Simulation summary

Hf2CN (10-10) surface in P-3m1, d_slab = 11.0 Å / PBE / mean density of states in a window of roughly ±0.2 eV centred on E_F 0.494 states/eV per atom
SrCu2Ga in R-3m, (11-20) surface, 4.2 Å film / PBEsol / mean density of states in a window of roughly ±0.2 eV centred on E_F 0.835 states/eV per atom
Ta3Nb2 in C2/m, (001) surface, 5.1 Å film / PBE / mean density of states in a window of roughly ±0.2 eV centred on E_F 1.059 states/eV per atom
ordered Hf0.75Zr0.25N (11-20) surface in R-3m, d_slab = 6.4 Å / PBE / mean density of states in a window of roughly ±0.2 eV centred on E_F 0.480 states/eV per atom
θ-tantalum mononitride (11-20) surface, d_slab = 7.3 Å / WC / mean density of states in a window of roughly ±0.2 eV centred on E_F 0.525 states/eV per atom
TiAl2, (001) film, about 12 Å thick, with Ge for the outermost Al / PW91 / mean density of states in a window of roughly ±0.2 eV centred on E_F 0.517 states/eV per atom
copper, (0001)-cut slab, approximately 13 Å thick, with Pd on the outermost Cu sites / LDA / mean density of states in a window of roughly ±0.2 eV centred on E_F 0.405 states/eV per atom
alpha-Sr2VO4 (001) surface, d_slab = 12.6 Å / r²SCAN / mean density of states in a window of roughly ±0.2 eV centred on E_F 0.330 states/eV per atom / DOS spin polarization near E_F 93.79 % / largest on-site spin moment 0.771 Bohr magnetons
AgCd, (11-20) film, about 8 Å thick, with Zn for the outermost Ag / revPBE (remark: doubtful) / mean density of states in a window of roughly ±0.2 eV centred on E_F 0.324 states/eV per atom
TiFeSb, (110)-cut slab, approximately 8 Å thick, with Sc on the outermost Ti sites / LDA / mean density of states in a window of roughly ±0.2 eV centred on E_F 1.033 states/eV per atom / DOS spin polarization near E_F -2.94 % / largest on-site spin moment 0.267 Bohr magnetons
Au in Fm-3m, (111) surface, 9.6 Å film / WC / mean density of states in a window of roughly ±0.2 eV centred on E_F 0.318 states/eV per atom
niobium monocarbide (110) surface in F-43m, d_slab = 10.2 Å / r²SCAN / mean density of states in a window of roughly ±0.2 eV centred on E_F 0.386 states/eV per atom
Fe3Ni2, (110) film, about 8 Å thick ({321} on the underlying cubic axes), with Ru for the outermost Fe / LDA / mean density of states in a window of roughly ±0.2 eV centred on E_F 1.304 states/eV per atom / DOS spin polarization near E_F -13.06 % / largest on-site spin moment 2.496 Bohr magnetons
RhCuAl4 (100) surface in I422, d_slab = 6.0 Å / PBE (remark: doubtful) / mean density of states in a window of roughly ±0.2 eV centred on E_F 0.403 states/eV per atom
NiAs-type VP in P63/mmc, (10-10) surface, 10.9 Å film / LDA / mean density of states in a window of roughly ±0.2 eV centred on E_F 0.938 states/eV per atom / largest on-site spin moment 0.000 Bohr magnetons
Ta2MoCo in Fm-3m / LDA / mean density of states in a window of roughly ±0.2 eV centred on E_F 0.868 states/eV per atom / average band velocity magnitude at E_F 3.038 10⁵ m/s / DOS spin polarization near E_F 25.72 % / largest on-site spin moment 0.769 Bohr magnetons
Ti2HfCN2 in I4/mmm / PBEsol / mean density of states in a window of roughly ±0.2 eV centred on E_F 0.365 states/eV per atom
tetragonal YBa2Cu3O6 (101) surface, d_slab = 7.4 Å / r²SCAN / mean density of states in a window of roughly ±0.2 eV centred on E_F 0.515 states/eV per atom
1T-titanium diselenide in P-3m1, 2D slab, 4L / r²SCAN / mean density of states in a window of roughly ±0.2 eV centred on E_F 0.232 states/eV per atom
δ-AuSn in P63/mmc / PBE / mean density of states in a window of roughly ±0.2 eV centred on E_F 0.334 states/eV per atom / average band velocity magnitude at E_F 11.31 10⁵ m/s
LaNiSi (110) surface in I41md, d_slab = 7.4 Å / PW91 / mean density of states in a window of roughly ±0.2 eV centred on E_F 0.713 states/eV per atom
PtCoOSe in R3m, (11-20) surface, 4.7 Å film / PBE+U / mean density of states in a window of roughly ±0.2 eV centred on E_F 0.522 states/eV per atom
hexagonal close-packed sodium (0001) surface, d_slab = 6.2 Å / r2SCAN+D3(BJ) / mean density of states in a window of roughly ±0.2 eV centred on E_F 0.460 states/eV per atom
TaSnS4 in P2/m, 2D slab, number of layers: 1 / LDA / mean density of states in a window of roughly ±0.2 eV centred on E_F 0.395 states/eV per atom
CoCuAl2 in Pmc21 / PBE / mean density of states in a window of roughly ±0.2 eV centred on E_F 0.436 states/eV per atom
ZrWC (11-20) surface in P3m1, d_slab = 7.9 Å / PBE / mean density of states in a window of roughly ±0.2 eV centred on E_F 0.715 states/eV per atom
Ni2AuSn, (110)-cut slab, approximately 9 Å thick, with Si on the outermost Sn sites / PBEsol / mean density of states in a window of roughly ±0.2 eV centred on E_F 0.692 states/eV per atom
HfTiAg (100) surface in I4mm, d_slab = 6.1 Å / PBEsol / mean density of states in a window of roughly ±0.2 eV centred on E_F 1.314 states/eV per atom
TaWGe4 in Cmmm, (100) surface, 7.1 Å film / PBEsol / mean density of states in a window of roughly ±0.2 eV centred on E_F 0.746 states/eV per atom
Mn2CdSi (110) surface in P4/mmm, d_slab = 7.7 Å / rVV10 / mean density of states in a window of roughly ±0.2 eV centred on E_F 0.727 states/eV per atom / DOS spin polarization near E_F -10.24 % / largest on-site spin moment 2.661 Bohr magnetons
tungsten disilicide, (110)-cut slab, approximately 11 Å thick, with Nb on the outermost W sites / PBEsol / mean density of states in a window of roughly ±0.2 eV centred on E_F 0.419 states/eV per atom
MgAg2Al in Fm-3m / PBE+D3 / mean density of states in a window of roughly ±0.2 eV centred on E_F 0.206 states/eV per atom / average band velocity magnitude at E_F 13.54 10⁵ m/s